First-principles data

At the r2SCAN meta-GGA level, the Nb-Au compound NbAu [Cmme] shows a DOS within ~0.2 eV of EF of 0.633 states/eV per atom and an avg. Fermi velocity vF of 5.256 10⁵ m/s.